ωB97X-D3(BJ) predicts that gaseous SiHClBrI (name: bromochloroiodosilane) has a Br–Si–I valence angle of 110 deg, a Cl–Si–H valence angle of 109 deg, a Cl–Si–I valence angle of 110 deg and a H–Si–I valence angle of 110 deg.
ωB97X-D3(BJ) predicts that gaseous SiHClBrI⁺ (doublet, cation of: bromochloroiodosilane) has a Br–Si–I valence angle of 83 deg, a Cl–Si–H valence angle of 116 deg, a Cl–Si–I valence angle of 113 deg and a H–Si–I valence angle of 111 deg.
ωB97X-D3(BJ) predicts that gaseous SiHFBrI⁻ (doublet, anion of: bromofluoroiodosilane) has a Br–Si–I valence angle of 158 deg, a F–Si–H valence angle of 105 deg, a F–Si–I valence angle of 96 deg and a H–Si–I valence angle of 96 deg.